Computed values

Within PBEsol with a finer k-mesh on r2SCAN+rVV10 geometries, a shorted capacitor of polar (Pca21) ZrO2 (001) between Mo(110) electrodes (8 cation planes thick, bcc Mo strained to fit the film, abrupt single-domain model, polarization counted from cubic fluorite, with 1/2 O added and 1/2 H added for each outermost cation at its top interface, polarized toward the top interface) (remark: the same calculation in HSE06 missed its lab check) is found to have a conduction-band offset from the electrode Fermi level (P away from the interface) of 1.19 eV, an n-type Schottky barrier with polarisation pointing towards the interface of 1.12 eV, a Φ$_p$ (P pointing away from the interface) of 2.66 eV and a hole barrier height for polarization directed toward the interface of 2.73 eV.

a shorted MFM stack of RuAl(110)/o-Hf$_{0.5}$Zr$_{0.5}$O$_2$(001) (Pca21)/RuAl(110) (8 cation planes thick, ordered alloy, CsCl-type RuAl strained to fit the film, abrupt single-domain model, polarization counted from cubic fluorite, with 1 O added for each outermost cation at its top interface, polarized toward the top interface) was studied in spin-polarized r2SCAN+rVV10 on geometries relaxed without spin (remark: the same calculation in HSE06 missed its lab check), where its conduction-band offset from the electrode Fermi level (P away from the interface) equals 1.60 eV, its n-type Schottky barrier with polarisation pointing towards the interface equals 1.53 eV, its Φ$_p$ (P pointing away from the interface) equals 3.01 eV and its hole barrier height for polarization directed toward the interface equals 3.09 eV.

a shorted capacitor of tetragonal (P4mm) PbTiO$_3$ (001) on SrO-ended SrRuO$_3$(001) and under Ag(001) (17 cation planes, TiO$_2$-terminated, cubic perovskite SrRuO$_3$ and fcc Ag electrodes strained to the film, abrupt single-domain model, P down, away from the top interface) was studied in PBEsol on r2SCAN+rVV10 geometries (remark: the same calculation in HSE06 missed its lab check; the top electrode is strained by up to 5.0%; sensitive to the k-mesh; carriers spilled into the film in r2SCAN+rVV10, so barriers and fields reflect a pinned band edge, not the interface), where its conduction-band offset from the electrode Fermi level (P away from the interface) equals 0.75 eV, its n-type Schottky barrier with polarisation pointing towards the interface equals -0.37 eV, its Φ$_p$ (P pointing away from the interface) equals 0.88 eV and its hole barrier height for polarization directed toward the interface equals 2.00 eV.